Calculated properties

compound, system, method, remark, interatomic distance from N averaged over its first nearest neighbors (1NN) [Å], N off-center displacement [Å], magnetic moment per dopant atom [μ_B], mean bond distance between the atom to be replaced and its first neighbours in the perfect host crystal [Å]
2H-phase MoTe2 (P63/mmc) with 1% N-for-Te substitution (dopant concentration 2.6×10²⁰ cm⁻³), "bulk layered crystal, periodic array of neutral dopants, at the undoped r2SCAN+rVV10 lattice, site symmetry 3m", r2SCAN+rVV10, not checked against measurements, 1.993, 1.01, 0.90, 2.722